Calculated properties

MgCu2-type ThRu₂ by r2SCAN meta-GGA → absorption of a small sphere in water (400 to 700 nm) 10 μm²/μm³, absorption of a small sphere in water (700 to 1350 nm) 2.9 μm²/μm³
Ta₁₀Ge₇ [P3̄1m] by r2SCAN meta-GGA → absorption of a small sphere in water (400 to 700 nm) 14 μm²/μm³, absorption of a small sphere in water (700 to 1350 nm) 4.1 μm²/μm³